Calculated properties

compound; case; functional; largest Cl-Zr-Cp angle [degrees]
gaseous ZrCpCl3⁻; doublet, anion of: trichloro(cyclopentadienyl)zirconium; ωB97X-D3(BJ); 131